Calculated properties

SrGeF [#166], (11-20) facet, slab thickness = 8.1 Å
functional: HSE06 hybrid DFT
VBM depth below vacuum: 3.44 eV

BeZnTe2 [#156], (11-20) facet, slab thickness = 10.3 Å
functional: r²SCAN+rVV10
VBM depth below vacuum: 5.51 eV

FrRbCu2Te2 [#8], (010) facet, slab thickness = 8.7 Å
functional: DFT (PBEsol)
VBM depth below vacuum: 4.01 eV

In2Ga2N3As [#160], (11-20) facet, slab thickness = 7.1 Å
functional: rev-vdW-DF2
VBM depth below vacuum: 5.11 eV

silver(I) selenide (Ag2Se) [#62], (100) facet, slab thickness = 10.5 Å
functional: HSE06 hybrid DFT
remark: doubtful: the cells may differ in a second way, such as a distortion that only some of them made, so their differences needn't come from the stated change
VBM depth below vacuum: 5.84 eV

CsSrBi [P4/nmm], (101) surface, 9.6 Å film
functional: DFT (PBEsol)
VBM depth below vacuum: 2.69 eV

WAlO4 [C2/m], (110) surface, 14.5 Å film
functional: r²SCAN+rVV10
VBM depth below vacuum: 5.62 eV

KNa4I5 [#71], (100) facet, slab thickness = 4.6 Å
functional: HSE12
VBM depth below vacuum: 6.63 eV

Bi2OSF2 [Pmc21], (110) surface, 10.3 Å film
functional: HISS+SOC
VBM depth below vacuum: 7.62 eV

CaMgS2 [#63], (001) facet, slab thickness = 8.2 Å
functional: HISS
VBM depth below vacuum: 6.14 eV

BaVN3 [#63], (100) facet, slab thickness = 4.2 Å
functional: MS0
VBM depth below vacuum: 2.60 eV

InSbSe3, 2D sheet
functional: DFT-LDA
remark: doubtful
VBM depth below vacuum: 5.45 eV

Ga3TeSeS [#8], 2D sheet, layer number N = 1
functional: DFT-LDA
remark: doubtful
VBM depth below vacuum: 5.26 eV

CoC4N2H4Cl2 [#65], 2D sheet, layer number N = 1
functional: r2SCAN meta-GGA
VBM depth below vacuum: 5.24 eV

SrRuOsO6 [P312], (11-20) surface, 7.9 Å film
functional: DFT (PBEsol)
VBM depth below vacuum: 4.95 eV

Ag2AlF5 [#71], (010) facet, slab thickness = 14.0 Å
functional: SOGGA
VBM depth below vacuum: 6.77 eV

CsKCd2Sb2 [#164], (11-20) facet, slab thickness = 9.6 Å
functional: PBEsol+D3(BJ)
VBM depth below vacuum: 3.69 eV

K2TlBr3 [Immm], (001) surface, 13.9 Å film
functional: r2SCAN meta-GGA
VBM depth below vacuum: 5.16 eV

Mg2CdZn2Te5 [#119], (100) facet, slab thickness = 8.9 Å
functional: r2SCAN meta-GGA
VBM depth below vacuum: 5.65 eV

SrAsH [#11], (110) facet, slab thickness = 9.5 Å
functional: DFT (PBEsol)
VBM depth below vacuum: 3.61 eV

aluminium phosphide (AlP) [#136], (001) facet, slab thickness = 11.7 Å
functional: HISS
VBM depth below vacuum: 6.38 eV

CdHfF6, (001) film, about 8 Å thick, with H for the outermost F
functional: optPBE-vdW
VBM depth below vacuum: 7.25 eV

CsC2N5 [#15], (001) facet, slab thickness = 9.0 Å
functional: DFT-LDA
VBM depth below vacuum: 6.58 eV

Ag3PTe4 [Pmn21], (100) surface, 17.3 Å film
functional: r2SCAN meta-GGA
VBM depth below vacuum: 4.71 eV